Calculated properties

DFT-PBEsol run on cubic Ir (Fm-3m), Ge randomly substituted for Ir, concentration of 5.8 per 100 host sites finished: typical nearest-neighbour Ge–Ge separation = 3.50 Å, typical distance d(Ge–Ir) to the closest Ir atom = 2.66 Å, typical nearest-neighbour Ir–Ir separation = 2.69 Å